Calculated properties

Within rMS-RPBEl, Y6LuScO2 (Fm-3m) is found to have a volume per atom of 24 Å³ per atom.
tetragonal Na2RbKSe2 (P4mm) was studied in PET-OMat-S+D3(BJ) (machine-learned potential), where its volume per atom equals 29 Å³ per atom.
Within HSE06 hybrid DFT, trigonal AlIn5N3P3 (P3m1) is found to have a volume per atom of 19 Å³ per atom.
hexagonal PtBaO3 (P63mc) was studied in SevenNet-0+D3(BJ) (machine-learned potential), where its volume per atom equals 16 Å³ per atom.